We ran HSEsol on K2S (space group P63/mmc, hexagonal) and found that its calculated Eg is 3.17 eV.
When K2LiInP2 (space group Ibam, orthorhombic) is calculated with r²SCAN+rVV10, the density ρ is 2.93 g/cm3, the energy relative to competing phases is 19 meV per atom and the cohesive energy Ec is 2.85 eV/atom.